DFT results

Formula & System & Method & Remark & Absolute IR intensity A per cell (E ∥ surface, both directions summed) [km/mol] \\
\hline
Si(100)-2×1 saturated with one OH and one H per dimer (OH groups aligned on one side of the row) & band of the skeletal bend at N bonded to two C and Hf (mixed with the skeletal bend at Hf bonded to three N and O; 2 modes per cell) at the reacting site after the step O-H* + Hf(NEtMe)4 → O-Hf(NEtMe)3* + HNEtMe, slab model with a cell area of 1.2 nm² & PBEsol & not checked against measurements; the product may have lower forms; rough, from few k-points & 110 \\